At the HSE06+D3 level, LiYI$_{4}$ [C2/m] shows a calculated lowest direct bandgap of 3.236 eV.
According to PBEsol, LiGaSSe [I212121] (-3% biaxial strain in the (010) plane, other dimensions held) has a calculated lowest direct bandgap of 2.682 eV.
According to TM, WO$_{3}$ [P$\bar{4}$2$_{1}$m] (-2.25% equibiaxial strain in (100)) (remark: doubtful: the cells may differ in a second way, such as a distortion that only some of them made, so their differences needn't come from the stated change) has a calculated lowest direct bandgap of 1.886 eV. Experimentally, unstrained WO3 (P21/c) has a smallest direct gap of 3.5 eV (direct optical gap, photoelectrochemical).
According to HSE06, Al$_{3}$B$_{2}$As$_{5}$ [R3m] has a calculated lowest direct bandgap of 1.266 eV.
According to r2SCAN, CdMg4S4Se [I-4m2] has a calculated lowest direct bandgap of 3.144 eV.
At the RS-DDH level, ScIn2AlN4 [Cmmm] shows a calculated lowest direct bandgap of 1.982 eV.
According to HSE06, Cd$_{5}$S$_{2}$Se$_{3}$ [Imm2] has a calculated lowest direct bandgap of 1.657 eV.
According to HSE06, rock-salt NaCl [Fm-3m] (+0.8% biaxial strain in the (110) plane) has a calculated lowest direct bandgap of 6.483 eV. When unstrained NaCl (NaCl structure, Fm-3m) is measured, the band gap is 8.6 eV.
According to HSE06, In$_{2}$GaAlP$_{4}$ [P3m1] (under an applied pressure of 6 GPa) has a calculated lowest direct bandgap of 1.728 eV.
According to HSE06, Na$_{4}$AuBr$_{3}$ [Cmmm] has a calculated lowest direct bandgap of 2.955 eV.
At the HSE06 level, BaCaHf$_{2}$O$_{6}$ [Imm2] shows a calculated lowest direct bandgap of 5.693 eV.
According to TM, Ag3TaSSe3 [R3m] has a calculated lowest direct bandgap of 2.203 eV.
According to HSE06, SnZnS$_{2}$ [C2] has a calculated lowest direct bandgap of 2.023 eV and an orientationally averaged effective hole mass (harmonic average) of 0.478 m_e.
At the HSE06+D3 level, HgB2C8N8 [P-3m1] (+1.5% biaxial strain in the (0001) plane) shows a calculated lowest direct bandgap of 6.559 eV, an energy relative to the unstrained structure of 0.618 meV atom⁻¹ and a mean in-plane stress (negative in compression) of 0.632 GPa.
According to PBEsol, MoN$_{2}$ [P6$_{3}$/mmc] (-1.2% axial strain in the [11$\bar{2}$0] direction) has a calculated lowest direct bandgap of 1.356 eV.
According to LDA, Cs2Y2MgCdSe6 [Amm2] has a calculated lowest direct bandgap of 2.340 eV.